With DFT-r2SCAN, we obtain for ScPd8Ga2 in C2/m a V/N of 15.2 Å^3/atom.
With r2SCAN+rVV10, we obtain for AuSn₂Sb in No. 160 a V/N of 25.9 Å^3/atom.
With DFT-r2SCAN, we obtain for YBi₂PuO₈ in No. 12 a V/N of 16.2 Å^3/atom.
Calculations on CrMn₂B₆ in No. 71 with DFT-r2SCAN yield a V/N of 7.3 Å^3/atom.
Calculations on Sr2Cu3AuSn4 in P-4m2 with DFT-r2SCAN yield a V/N of 22.8 Å^3/atom.
With DFT-r2SCAN, we obtain for Sc₄Ir₂Ga in No. 166 a V/N of 19.1 Å^3/atom.
With DFT-r2SCAN, we obtain for FeCu6Zn5 in Cmmm a V/N of 12.4 Å^3/atom.
With DFT-r2SCAN, we obtain for CrCoNi in No. 44 a V/N of 11.3 Å^3/atom.